{"formula": "SnHf2S3Se3", "case": "2D form, +1.5% equibiaxial in-plane strain", "xc": "HSE06@PBE", "E_vac − E_VBM [eV]": 6.6}
{"formula": "InSe", "case": "2D form", "xc": "HSE06@PBE", "E_vac − E_VBM [eV]": 6.4}
{"formula": "Bi2Te2Se", "case": "2D form", "xc": "PBE+D3(BJ)", "remark": "doubtful", "E_vac − E_VBM [eV]": 5.4}
{"formula": "PbSe", "case": "2D form, in-plane uniaxial ε = +1%, ⊥ shortest lattice translation", "xc": "DFT-r2SCAN", "E_vac − E_VBM [eV]": 4.6}